Simulation summary

gaseous FeCpMe(CO)2, name: dicarbonyl(cyclopentadienyl)(methyl)iron / binary-encounter-Bethe (BEB) theory on G0W0 levels//ωB97X-D3(BJ) (remark: not checked against measurements) / total electron impact ionisation cross-section at 50 eV: 22.5 Å² / total electron impact ionisation cross-section at 70 eV: 24.5 Å² / total electron impact ionisation cross-section at 100 eV: 24.7 Å² / total electron impact ionisation cross-section at 200 eV: 20.7 Å² / total electron impact ionisation cross-section at 500 eV: 12.8 Å² / total electron impact ionisation cross-section at 1000 eV: 7.90 Å²
Si on Ga's site with added H near the interface of pseudomorphic Al0.25Ga0.75N on GaN(0001), Ga-face GaN(0001)/Al$_{0.25}$Ga$_{0.75}$N, interface no. 1, 3.6 Å on the GaN side / HSE06 hybrid DFT (remark: one site in one model; the passivant doesn't stay bonded at the defect) / net magnetic moment (spin only) in charge state +1: 1 μB / max. Hirshfeld spin per atom (H, q = +1): 0.34 μB
As-doped ZnO (P63mc, 2.78% of Zn sites substituted, 1.2×10²¹ cm⁻³), supercell with periodic neutral dopants, lattice constants from r2SCAN for the undoped host, m site, no spin-orbit / LAK on r2SCAN geometries (remark: the same calculation in HSE06 missed its lab check; another form is close in energy, and other methods may prefer it) / theoretical change in E$_{g}$ on adding as many electrons to the undoped host in jellium: -0.009 eV / increase in the absorption threshold energy on adding the same number of electrons to the undoped host in jellium: 1.313 eV / optical mass of the pristine host at the same free-electron density with compensating jellium: 0.469 m_e / unscreened plasma frequency of the undoped host with the same number of electrons in a jellium background: 1.86 eV
fluorinated monoclinic HfO2(-111), with 18.3 F per nm², intact adsorbed H2O, coverage 0.76 per nm² / r2SCAN on r2SCAN+rVV10 geometries (remark: the surface is metastable, as it has a lower form; a bond of the surface opens) / ΔVL on adsorption with respect to the adsorbate-free substrate: -0.37 eV
a 6-atom Nb cluster on θ-TaN(0001), with a full layer of NH in the places of the next N, lowest form found, unreacted with the surface / RPBE (remark: the same calculation in r2SCAN+rVV10 missed its lab check; a larger cell may hold a lower, longer shape; rests on an intact structure that is metastable against reacting with the surface; a cluster came too near its periodic image; an idealized termination) / cluster binding energy per atom vs. separated adatoms on the surface (positive = bound): 0.11 eV / E$_{f}$/atom, referenced to the bulk metal: 1.87 eV / per-atom atomisation energy of the adsorbed cluster into gas-phase atoms, leaving the clean slab: 4.52 eV / fragmentation energy into adsorbed clusters of 4 and 2 atoms: 1.05 eV / fragmentation energy into adsorbed clusters of 3 and 3 atoms: 2.63 eV
Al$_{3}$Ru$_{2}$ (I4/mmm, tetragonal), substitutional Be on the Ru site (Be$_{\mathrm{Ru}}$) / r2SCAN meta-GGA (remark: not checked against measurements) / defect formation energy of dissolved Be, chemical potentials fixed by bulk Be and bulk Ru: 1.97 eV
single Pd adatom on uncoated ZrN(100), no chemical reaction with the support / r2SCAN+rVV10 (remark: this method missed its lab check) / binding energy relative to the free atom (positive = bound): 3.47 eV
hydroxylated α-cristobalite SiO$_{2}$(101) (single silanols, 4.9 OH/nm²), O atom (in C3H9O5Si; bonded to O and Si) of the adsorbed product of the step O-SiMe(OMe)2* + O3 → O-Si(OMe)2(OOOMe)* (earlier: SiMe(OMe)3 binds at O-H and loses OMe as MeOH), adsorbed at an areal density of 0.61/nm² / PBEsol ΔSCF on r2SCAN+rVV10 geometries (remark: not checked against measurements; the product may have lower forms; less sure, as electrons probably drifted into a level that the hole pulls down) / ΔBE(O 1s) vs. O bonded to O in O$_{3}$(g): -3.41 eV
bare (0001) face of beta-Si$_{3}$N$_{4}$, surface N atom (bonded to 2 Si, and to C of the adsorbate; 0.3 Å below the adsorbate-free surface's top heavy atom) beside intact adsorbed hexafluorobutadiene, adsorbed at an areal density of 0.67/nm² / HSE06 ΔSCF on r2SCAN+rVV10 geometries (remark: its lab check passed, but had no case like this; the surface is metastable, as it has a lower form; at best metastable, as a reacted form is lower) / N 1s core-level binding energy (CLBE, from the surface's pre-adsorption vacuum level, aligned to one measured peak): 404.51 eV / E$_{B}$(N 1s) − E$_{B}$(substrate N 1s): 1.85 eV
Nb$_{2}$N (P-31m, trigonal), Ta diffusing by the vacancy mechanism, substitutional on the Nb site, paired with V_Nb / RPBE on r2SCAN geometries (remark: not checked against measurements) / solute–vacancy binding energy (positive = attractive): 0.03 eV
non-crystalline GeS$_{2}$, reaction Ge-S + HCl → Ge-Cl + H-S of one molecule with one Ge-S bond, reacted configuration for one typical 2.22 Å bond, starting first shell of attacked Ge: 4 S, of departing S: 2 Ge, starting angle at S 106° / r2SCAN+rVV10 (remark: a learned potential made the glass) / leaving-group distance d(Ge–S_lg) at the attacked Ge: 3.43 angstrom / interatomic distance from the attacked Ge center to the Cl of the reacting molecule: 2.15 angstrom / distance between the Cl of the molecule and the transferred H: 2.74 angstrom / distance of the transferred hydrogen atom from the leaving sulfur atom: 1.35 angstrom
I-covered Ru(10-10) at a coverage of 6.5 I atoms/nm², starting from the clean surface, reaction 1/2 I2(g) → I(surface), surface unit cell of 0.92 nm² / r2SCAN+rVV10 (remark: this method missed its lab check; its electronic state is in doubt; r2SCAN+rVV10's magnetism here may be an artefact) / avg. reaction energy, zero to current coverage: -2.51 eV / incremental reaction energy, averaged from 4.4 per nm² up to this coverage: -2.19 eV
silicon on the hafnium site near the interface of o-Hf$_{0.5}$Zr$_{0.5}$O$_{2}$(100) on a-SiO$_{2}$, at a depth of 6.3 Å inside the orthorhombic Hf$_{0.5}$Zr$_{0.5}$O$_{2}$, measured from interface 1, with 7 O nearest neighbours / HSE06 hybrid DFT (remark: one site in one model; a metastable level; this method missed its lab check) / trap level E$_{t}$(+1/0) referenced to E$_{V}$ of orthorhombic Hf$_{0.5}$Zr$_{0.5}$O$_{2}$: 1.01 eV / E$_{CBM}$(orthorhombic Hf$_{0.5}$Zr$_{0.5}$O$_{2}$) − ε(+1/0): 4.56 eV / (+1/0) charge transition level above the a-SiO$_{2}$ VBM: 1.67 eV / depth of the (+1/0) defect level below the conduction band edge of amorphous SiO$_{2}$: 5.81 eV / trap level E$_{t}$(0/-1) referenced to E$_{V}$ of orthorhombic Hf$_{0.5}$Zr$_{0.5}$O$_{2}$: 5.12 eV / E$_{CBM}$(orthorhombic Hf$_{0.5}$Zr$_{0.5}$O$_{2}$) − ε(0/-1): 0.45 eV
In-Zn-O in the amorphous phase (In:Zn at. ratio 1:1), Zn atom (bonded to 4 O; 3.29 Å from the defect) at interstitial H (charge +1; as a hydroxyl; nearest metals Zn at 2.5 Å, Zn at 2.5 Å, Zn at 2.5 Å, In at 2.7 Å and In at 2.8 Å) / r2SCAN meta-GGA (remark: such values missed their lab check; a learned potential made the glass; includes a lasting rearrangement of the glass) / C_Q(⁶⁷Zn): 20.7 MHz / electric field gradient asymmetry parameter: 0.20
bare α-Al2O3(1-102), etch step Cl2(g) → Cl (on 1 Al) + Cl (on 1 O) (Cl2 breaking its Cl-Cl bond), 1.22 nm² cell / r2SCAN+rVV10 (remark: not checked against measurements; a lower path may exist) / ΔE‡ relative to the adsorbed reactants: 0.51 eV / barrier height relative to the separated reactants: -0.28 eV / reverse activation energy: 0.30 eV
the reaction Si2Cl6* → 2 SiCl3* on Mo/Si-terminated tetragonal MoSi2(110) / harmonic transition-state theory on r2SCAN+rVV10//rev-vdW-DF2 (remark: the same calculation in rev-vdW-DF2 missed its lab check on barriers; the barrier may be too low, as DFT didn't follow the whole path; it probably has a faster way to split) / log10 of the forward rate constant in s⁻¹ at 200 °C: 8.9 / log10 of the forward rate constant in s⁻¹ at 300 °C: 9.6 / log10 of the forward rate constant in s⁻¹ at 400 °C: 10.0 / log10 of the site-normalized backward rate constant in s⁻¹ at unit coverages, 300 °C: 0.4 / log₁₀ of the surface reaction probability per collision from the gas phase at 300 °C: 0.0
monoclinic ZrO$_{2}$ (P2$_{1}$/c, monoclinic), Ta–Y defect pair (Ta$_{\mathrm{Zr}}$–Y$_{\mathrm{Zr}}$), charge -1, spin 1/2, about C1 symmetry, nucleus: Zr with 7 O at 2.05 to 2.28 Å, 3.43 Å from the atom with the most spin / PBEsol on HSE06 geometries (remark: not checked against measurements) / quadrupolar coupling constant of ⁹¹Zr: -22.3 MHz
a-In–Ga–Zn–O with cation ratio In:Ga:Zn = 2:3:1, O atom (bonded to 2 In and 1 Ga; 3.17 Å from the defect) at an O vacancy holding two H (charge +2; as one H on metal and a hydroxyl; the missing O was bonded to 1 In and 2 Ga; nearest metals Ga at 1.9 Å, In at 1.9 Å, Ga at 3.1 Å, Ga at 3.2 Å and Ga at 3.6 Å) / r2SCAN meta-GGA (remark: such values missed their lab check; a learned potential made the glass; includes a lasting rearrangement of the glass) / electric quadrupole coupling constant C_Q of the O-17 nucleus: 5.42 MHz / electric field gradient asymmetry parameter: 0.15
TiSi2 (Cmcm), C migration by the interstitial mechanism, at the highest saddle for diffusion within the (010) plane, C next to 3 Si and 1 Ti / r2SCAN meta-GGA / d$_{min}$(C-Si): 1.83 angstrom / d$_{min}$(C-Ti): 1.97 angstrom / C offset from the nearest ideal Si position: 1.70 angstrom / carbon hopping distance: 1.85 angstrom
SiH$_{2}$(GeH$_{3}$)-GeH$_{3}$ + Br$_{2}$ reaction in water (Si–Ge bond oxidation, cluster model of SiGe), one-step oxidation, [etchant] = 1 M, 3 extra explicit H2O / PBE0-D3(BJ)/SMD//B3LYP-D4 (remark: this method missed its lab check; ωB97M-V's barriers for Ge and SiGe are far above those from measured etch rates) / free energy of activation ΔG$_{act}$ (25 °C, max. rise from reactants or any prior minimum): 72.7 kJ mol⁻¹ / log10 of the Eyring rate constant per bond (s⁻¹) at 25 °C and 1 M etchant: 0.1
gas-phase dissociative ionization e⁻ + YCl3(PMe3) → YCl2(PMe3)⁺ + Cl + 2 e⁻ / PBE0-D3(BJ)//ωB97X-D3(BJ) (remark: not checked against measurements) / 0 K thermochemical threshold energy: 10.88 eV
bare GaAs(110), Zr atom (bonded to 4 N, and to As of the surface) of intact adsorbed Zr(NMe2)4, coverage 0.74 per nm² / r2SCAN ΔSCF on r2SCAN+rVV10 geometries (remark: not checked against measurements; less sure, as electrons probably drifted into a level that the hole pulls down; less sure for a transition metal in a compound) / Zr 3d5/2 CLS relative to Zr bonded to 4 N in gaseous TDMAZ: 0.70 eV / final-state (screening) part of the Zr 3d5/2 shift (relative to Zr bonded to 4 N in gaseous Zr(NMe2)4): -1.64 eV
sinoite (Si$_{2}$N$_{2}$O), substitutional Cr on the Si site (Cr$_{\mathrm{Si}}$), μ$_{tot}$(q = 0) = 2 μB, μ$_{tot}$(q = -1) = 3 μB / DD-r2SCAN / (-/0) defect level above the top of the valence band: 3.73 eV / (-/0) defect level below the bottom of the conduction band: 4.32 eV
W (Pm-3n, cubic), Cl–vacancy complex, minimum-energy W site, vacancies in thermal equilibrium, under Cl$_{2}$ at 1 bar, with no compound allowed to form / RPBE on rescaled r2SCAN geometries (remark: not checked against measurements) / log10 of the chlorine solubility (atoms per host atom) at 100 °C: -68.0 / log10 of the chlorine solubility (atoms per host atom) at 400 °C: -39.5 / log10 of the chlorine solubility (atoms per host atom) at 800 °C: -26.2
ordered Hf$_{0.5}$Zr$_{0.5}$O$_{2}$ (Pc, monoclinic), substitutional Co on the Hf site (Co$_{\mathrm{Hf}}$), polar orthorhombic phase, Hf and Zr in alternate (001) planes, charge -3, spin 1, about C1 symmetry, nucleus: Co with 3 O at 2.02 to 2.09 Å, part of the defect and with the most spin / DD-PBE0 on HSE06 geometries (remark: transition-metal guests' couplings missed their lab check; the orbital term is left out, and may be large) / one-third of the trace of the ⁵⁹Co hyperfine tensor: -217 MHz / anisotropic ⁵⁹Co hyperfine parameter b (A∥ = a + 2b): 25.1 MHz
interface model of monoclinic HfO$_{2}$(001) on a-SiO$_{2}$, interstitial H (charge -1; 0.5 Å into the amorphous SiO2 from the interface; nearest its centre are H at 0.0 Å, Si at 1.5 Å and Hf at 2.1 Å) in a stack / PBEsol on HSE06 geometries (remark: atoms' shifts narrowly missed their lab check; one small model of the interface) / defect-induced initial-state Si 2p core-level shift for one atom 1.5 Å from the defect center: -0.69 eV / defect-induced initial-state Hf 4f core-level shift for one atom 2.1 Å from the defect center: -0.88 eV / defect-induced initial-state O 1s core-level shift for one atom 2.2 Å from the defect center: -1.57 eV / defect-induced initial-state O 1s core-level shift for one atom 2.3 Å from the defect center: -1.08 eV / defect-induced initial-state O 1s core-level shift for one atom 2.4 Å from the defect center: -0.25 eV / defect-induced O 1s XPS binding energy shift in the initial-state approximation for the one atom of the lower-valued of 2 types located 2.6 Å from the center of the defect: -0.43 eV
Ta-doped cubic SrTiO$_{3}$ (Pm-3m) with 12.5% of the Ti sites substituted (2.1×10²¹ cm⁻³), periodic dopants in charge state q = 0, undoped lattice parameters from r2SCAN, w/o SOC / TASK on r2SCAN geometries (remark: not checked against measurements; forms that distort the whole host were lower) / Fermi level position above the CBM (pristine host, same electron density, compensating jellium): 0.210 eV
NbP (I4$_{1}$md, tetragonal), unsupported 1.09-nm-thick nanosheet with (112) faces, made, asymmetric slab of 10 atomic layers, ordered F adlayer of 3.4 atoms/nm² on the Nb-terminated top surface, T = 300 K, transport along [11-1] / r2SCAN meta-GGA (remark: not checked against measurements; magnetic here, unlike the bulk, perhaps spuriously; functionals differ widely on its moments) / width-normalised ballistic conductance for a chemical potential shift of -0.2 eV: 1.90 G₀/nm / width-normalised ballistic conductance for a chemical potential shift of -0.1 eV: 2.09 G₀/nm / width-normalised ballistic conductance for a chemical potential shift of +0.1 eV: 2.03 G₀/nm / width-normalised ballistic conductance for a chemical potential shift of +0.2 eV: 2.55 G₀/nm
P42/nmc ZrO$_{2}$ with S replacing 1.56% of the anions, fully relaxed Zr$_{32}$O$_{63}$S supercell / HSE06 on r2SCAN+rVV10 geometries (remark: not checked against measurements) / theoretical energy band gap (counting any defect levels): 4.72 eV
chlorine substituting for oxygen in amorphous InGaZnO$_{4}$ generated with a cooling rate of 270 K/ps, average over sites, Fermi energy at the conduction band bottom, with respect to ½Cl$_{2}$ and ½O$_{2}$ / HSE06 (relaxed in HSE06) (remark: a learned potential made the glass; not checked against measurements) / formation energy in charge state +1: 1.85 eV
short-circuited W(110)/Hf$_{0.5}$Zr$_{0.5}$O$_{2}$(001)/W(110) capacitor with a polar Pca2_1 film, 8 cation planes thick, ordered alloy, bcc W strained to fit the film, abrupt single-domain model, polarization counted from cubic fluorite, with Ta in place of all the outermost cations and 1/2 O added for each outermost cation at its top interface, at the bottom electrode / RPBE on r2SCAN+rVV10 geometries (remark: the same calculation in r2SCAN+rVV10 missed its lab check; includes any change in the interface's bonding) / ΔΦ$_{B}$ for electrons (P away from electrode − P toward electrode): -0.50 eV
aqueous-phase scission of the silicon–oxygen bond in Si(OSiH$_{3}$)F$_{2}$-OSiH$_{3}$ (a molecular model for SiO$_{2}$) by H$_{3}$PO$_{4}$, no additional explicit waters, 1 M etchant, associative pathway / ωB97M-V/C-PCM//B3LYP-D4 (remark: this method missed its lab check) / free energy of activation ΔG$_{act}$ (25 °C, max. rise from reactants or any prior minimum): 63.2 kJ mol⁻¹ / log10 of the Eyring rate constant per bond (s⁻¹) at 25 °C and 1 M etchant: 1.7